Computed values

Crystal, Theory, Remark, Result
amorphous Hf₀.₅Lu₀.₂₈La₀.₂₂O₁.₇₅, r2SCAN+rVV10, a learned potential made the glass, mean Born charge (Hf) 4.80 e; mean Born charge (La) 4.22 e; mean Born charge (Lu) 3.69 e; mean Born charge (O) -2.49 e
"amorphous hafnium silicon oxynitride (Si/(Hf+Si) = 0.41, N/(N+O) = 0.33)", r2SCAN+rVV10, a learned potential made the glass, mean Born charge (Hf) 4.71 e; mean Born charge (N) -2.69 e; mean Born charge (O) -2.30 e; mean Born charge (Si) 3.40 e
amorphous Si₀.₅₉B₀.₂₉Al₀.₀₇Ba₀.₀₅O₁.₇₇, r2SCAN+rVV10, a learned potential made the glass, mean Born charge (Al) 2.68 e; mean Born charge (B) 2.20 e; mean Born charge (Ba) 2.54 e; mean Born charge (O) -1.61 e; mean Born charge (Si) 3.21 e
amorphous Hf₀.₄₂La₀.₃₁Al₀.₁₅Zr₀.₁₂O₁.₇₇, r2SCAN+rVV10, a learned potential made the glass, mean Born charge (Al) 2.88 e; mean Born charge (Hf) 4.83 e; mean Born charge (La) 4.18 e; mean Born charge (O) -2.47 e; mean Born charge (Zr) 4.97 e
amorphous Nb₀.₅₄Ta₀.₃₇Hf₀.₀₉O₂.₄₆, r2SCAN+rVV10, a learned potential made the glass, mean Born charge (Hf) 5.52 e; mean Born charge (Nb) 6.10 e; mean Born charge (O) -2.52 e; mean Born charge (Ta) 6.42 e
amorphous As20Ge14Se66, r2SCAN+rVV10, a learned potential made the glass, mean Born charge (As) 1.62 e; mean Born charge (Ge) 2.40 e; mean Born charge (Se) -1.00 e
"amorphous silicon-nitrogen-hydrogen (32 at.% Si, 38 at.% N and 30 at.% H, 2.261 g/cc)", r2SCAN+rVV10, a learned potential made the glass, mean Born charge (H) -0.17 e; mean Born charge (N) -2.25 e; mean Born charge (Si) 2.84 e
amorphous Ti88Pb12 oxide, r2SCAN+rVV10, a learned potential made the glass, mean Born charge (O) -2.65 e; mean Born charge (Pb) 3.50 e; mean Born charge (Ti) 5.20 e